Computed values

## Cu (111), bare, reaction [C4H9S]* + Ta(NtBu)(NMe2)3 → NMe2* + [C4H9S]Ta(NtBu)(NMe2)2* (Ta(NtBu)(NMe2)3 = (tert-butylimido)tris(dimethylamido)tantalum) at a full inhibitor layer of butanethiol (bound by BuSH → C4H9S* + ½ H2; 6.1 per nm²), less one molecule per cell,, lateral cell area: 1.48 nm²
r2SCAN+rVV10 results
remark: a surface atom is drawn up, over an unknown barrier; an inhibitor lifts off the surface, over an unknown barrier; an unconfirmed saddle; includes a rearrangement of the surface
Bader charge on the reacting Cu atom in the transition state: 0.43 e
Bader charge on the reacting S atom in the transition state: -0.52 e
Bader charge on the reacting Ta atom in the transition state: 2.38 e
Bader charge on the reacting N atom in the transition state: -1.16 e